DFT results

| Formula | Symmetry | Case | Method | Result |
|---|---|---|---|---|
| Co3Si5Zr2 | C2/c | Si-site Ge (site 1 of 3), 1 in 20 | DFT (r2SCAN) | N(E) within ~0.4 eV of E_F 0.295 states/eV per atom; spin polarization P close to the Fermi level 0.68 %; net magnetic moment of the simulation cell (spin only) 1.487 Bohr magnetons; max. atomic spin moment m_s 0.486 Bohr magnetons |
| MgRh3Ti2 | P4/mmm | neutral Ti monovacancy, 24-atom cell | SG4 | N(E) within ~0.4 eV of E_F 0.485 states/eV per atom |
| Sc5Pt4Zn | P4/mmm | Co substituting for Pt (next to 5 Pt, 8 Sc and 1 Zn), 1 in 16 | DFT (r2SCAN) | N(E) within ~0.4 eV of E_F 0.564 states/eV per atom; spin polarization P close to the Fermi level 2.31 %; net magnetic moment of the simulation cell (spin only) 1.368 Bohr magnetons; max. atomic spin moment m_s 1.703 Bohr magnetons |
| Ag2AsSe4Sn | P1 | - | DFT (r2SCAN) | N(E) within ~0.4 eV of E_F 0.386 states/eV per atom |
| ScPd7P2 | I4/mmm | neutral P vacancy, 30-atom cell | DFT (r2SCAN) | N(E) within ~0.4 eV of E_F 0.333 states/eV per atom |
| Cu3La4O4S4 | Fmm2 | neutral native La interstitial, 30-atom cell | OFR2 | N(E) within ~0.4 eV of E_F 0.125 states/eV per atom |
| Al5Mg7Sr | Cm | neutral Mg monovacancy (next to 5 Al, 5 Mg and 2 Sr), 26-atom cell | optB86b-vdW | N(E) within ~0.4 eV of E_F 0.418 states/eV per atom |
| Au2CaGa4Y | Amm2 | neutral Ga monovacancy (site 1 of 2), 32-atom cell | hybrid DFT (HSE06) | N(E) within ~0.4 eV of E_F 0.272 states/eV per atom |
| Rh3Zn2Zr | P-3m1 | Zr-site Nb, 1 in 6 | HSE12s | N(E) within ~0.4 eV of E_F 0.275 states/eV per atom |
| Sc2Se | P-3m1 | neutral H interstitial, 27-atom cell | DFT-PBEsol | N(E) within ~0.4 eV of E_F 1.032 states/eV per atom |
| Co2Si | Pnma | - | DFT (r2SCAN) | N(E) within ~0.4 eV of E_F 0.672 states/eV per atom; spin polarization P close to the Fermi level -29.86 %; max. atomic spin moment m_s 1.009 Bohr magnetons |
| IrSn | P-3m1 | Sn-site Cd, 1 in 18 | r²SCAN+SOC | N(E) within ~0.4 eV of E_F 0.453 states/eV per atom |